{"compound": "GaAl5AsP5", "space_group": "Pmm2", "method": "GFN1-xTB (tight binding)", "shear modulus (Hill average) [GPa]": 36.15, "Young's modulus (Hill average) [GPa]": 92.37, "highest zone-centre vibration of the computed cell [cm⁻¹]": 413.6, "energy of mixing from GaAl5As6 and GaAl5P6 in the Pmm2 structure [meV/atom]": -15.54}
{"compound": "CuZnSn", "space_group": "#69", "method": "PET-MAD-S 1.6 (machine-learned potential)", "shear modulus (Hill average) [GPa]": 24.42, "Young's modulus (Hill average) [GPa]": 65.21}
{"compound": "Sn2GeSi", "space_group": "#160", "method": "PET-OMat-S (machine-learned potential)", "shear modulus (Hill average) [GPa]": 31.00, "Young's modulus (Hill average) [GPa]": 76.55, "elastic constant C11 [GPa]": 94.64, "elastic constant C12 [GPa]": 28.40, "elastic constant C13 [GPa]": 21.46, "elastic constant C33 [GPa]": 100.6}
{"compound": "PtNiAl2", "space_group": "#4", "method": "MACE-MPA-0 (machine-learned potential)", "shear modulus (Hill average) [GPa]": 72.60, "Young's modulus (Hill average) [GPa]": 191.1}